Calculated properties

- PdF5 (C2/c): r²SCAN+rVV10 electron band mass 5.70 m_e
- FeGe2 (Fm-3m): r²SCAN Fe–Ge nearest-neighbor distance 2.50 Å
- MgBe2Se3 (Cc): r²SCAN shifted to the HSE06 gap photon energy at which the direct absorption coefficient reaches 1 μm⁻¹ 4.47 eV, calculated onset–gap separation (E_onset − E_gap) 0.92 eV, photon energy at which the direct absorption coefficient reaches 10 μm⁻¹ 5.02 eV, direct contribution to the absorption coefficient at 589 nm 0.00 per μm, ideal solar conversion efficiency of a 0.5 micron thick PV cell without phonon-assisted absorption 0.0 %
- MoNaRbO4 (P21/m): r²SCAN hole effective mass along b 2.6 m_e
- Sn2Al3RuSc3 (P-62m): r²SCAN interband part of Im ε(ω) at a photon energy of 3 eV 20, interband part of Im ε(ω) at a photon energy of 5 eV 9.6
- SnAgTi6 (P-6m2): r²SCAN net spin moment 0.00 μB per atom
- Pt6Cu2B (Fm-3m): r²SCAN E_f -0.16 eV per atom
- VMn (Pm-3m): r²SCAN N_3d(E_F) of V in states/(eV·V atom) 0.69, N_3d(E_F) of Mn in states/(eV·Mn atom) 0.35
- AuAg2Sc (I-4m2): r²SCAN shortest Ag–Ag distance 2.91 Å, Sc–Ag nearest-neighbor distance 2.91 Å, Sc–Au nearest-neighbor distance 2.91 Å
- Al9Mn2PbSrBaO20 (P1): r²SCAN+U Al–O nearest-neighbor distance 1.74 Å, Mn–O nearest-neighbor distance 1.86 Å, Pb–O nearest-neighbor distance 2.36 Å, Sr–O nearest-neighbor distance 2.48 Å, Ba–O nearest-neighbor distance 2.65 Å
- C18H10S2 (P21/c): r²SCAN+rVV10 electron effective mass m_n* (density of states) 6.6 m_e, 300 K effective density of conduction-band states N_C 4.2e+20 cm^-3, energy separation between the two lowest conduction bands 0.00 eV, hole effective mass m_h* 1.2 m_e, effective hole mass for density of states calculations 1.3 m_e, effective valence band density of states (300 K) 3.8e+19 cm^-3
- Sn12GaCa3 (P4/mmm): r²SCAN average QTAIM atomic volume of Ca 14.4 Å^3, average QTAIM atomic volume of Ga 21.2 Å^3, average QTAIM atomic volume of Sn 29.8 Å^3
- UScK2Te4 (P2/m): r²SCAN+rVV10 volume per atom 34.6 Å³ per atom
- Sr3RhCmO6 (R-3c): HSE calculated band-gap energy 3.72 eV
- Na2SeO4 (Fddd): r²SCAN electron effective mass along b 0.51 m_e, electron effective mass along the a axis 0.52 m_e, m_e* along c 0.61 m_e
- AgLaBaTe2Se (Cmcm): r²SCAN + spin-orbit coupling valence-band spin-splitting energy 0.00 meV, k-linear spin-splitting coefficient of the valence band 0.00 eV Å, spin-splitting energy ΔE (CB) 0.00 meV, k-linear conduction-band spin-splitting coefficient 0.00 eV Å
- Sc2ZrSnN (P4/mmm): r²SCAN interband part of Im ε(ω) at a photon energy of 3 eV 13, interband part of Im ε(ω) at a photon energy of 5 eV 9.5
- GaNi8P2 (P-1): r²SCAN real part of the dielectric constant at a wavelength of 633 nm -2.9, optical dielectric constant (imaginary part, 633 nm) 18
- Zn2Ni3Sb (P-3m1): r²SCAN G 36.6 GPa, Young's modulus (Y) 102 GPa, Poisson's ratio σ 0.39, D_calc 9.16 g/cm^3, bulk modulus (K) 153 GPa, universal anisotropy factor A_U 5.4
- Cu2InAlSeS3 (P1): r²SCAN electron effective mass m_n* (density of states) 0.18 m_e, 300 K effective density of conduction-band states N_C 2e+18 cm^-3, energy separation between the two lowest conduction bands 1.28 eV, hole effective mass m_h* 1.1 m_e, effective hole mass for density of states calculations 1.8 m_e, effective valence band density of states (300 K) 5.9e+19 cm^-3
- Ga3Sc3Si (Imm2): r²SCAN Ga–Si nearest-neighbor distance 2.33 Å, shortest Ga–Ga distance 2.43 Å, Sc–Si nearest-neighbor distance 2.82 Å, Sc–Ga nearest-neighbor distance 2.83 Å
- NiRu2Al3 (Cmmm): r²SCAN modulus of the ruthenium nuclear quadrupole coupling e²Qq/h 19.0 MHz, highest Ru NQR frequency 5.69 MHz
- Ca3H5Br (Cmcm): r²SCAN calculated band-gap energy 2.65 eV
- C10H17N3O4 (P21): r²SCAN+rVV10 E_f -0.39 eV per atom